Calculated properties

## cubic Ta₂V₆Ru₁₆ZnGe₇ (Fm3̄m, no. 225)
r²SCAN results
remark: the magnetic order is undecided
magnetic moment per atom: 0.0 Bohr magnetons per atom

## cubic FeCoPd₁₄Be₁₆ (Fm3̄m, no. 225)
r²SCAN results
magnetic moment per atom: 0.0 Bohr magnetons per atom

## monoclinic MoF₆·H₂O (C2, no. 5)
r2SCAN+rVV10 results
magnetic moment per atom: 0.0 Bohr magnetons per atom

## orthorhombic TiVSi₄ (F222, no. 22)
r²SCAN results
magnetic moment per atom: 0.0 Bohr magnetons per atom

## trigonal MnInO₂(BO₃) (P3, no. 143)
r2SCAN+U results
magnetic moment per atom: 0.0 Bohr magnetons per atom

## tetragonal dititanium carbide (Ti₂C) (P4₂/mnm, no. 136)
r²SCAN results
magnetic moment per atom: 0.0 Bohr magnetons per atom

## tetragonal V₉InSn₂ (P4/mmm, no. 123)
r²SCAN results
magnetic moment per atom: 0.0 Bohr magnetons per atom

## orthorhombic PbFe₄TeO₉ (Pmc2₁, no. 26)
r2SCAN+U results
magnetic moment per atom: 0.0 Bohr magnetons per atom

## orthorhombic GeMo₂N₄ (Fdd2, no. 43)
r²SCAN results
magnetic moment per atom: 0.0 Bohr magnetons per atom

## orthorhombic ZnGa₂O₂ (Pnnm, no. 58)
r2SCAN+rVV10 results
magnetic moment per atom: 0.0 Bohr magnetons per atom

## hexagonal YCo₃Al₂ (P6/mmm, no. 191)
GGA-PBEsol results
remark: the magnetic order is undecided
magnetic moment per atom: 0.0 Bohr magnetons per atom

## orthorhombic Li₂CdSnGe (Imma, no. 74)
r²SCAN results
magnetic moment per atom: 0.0 Bohr magnetons per atom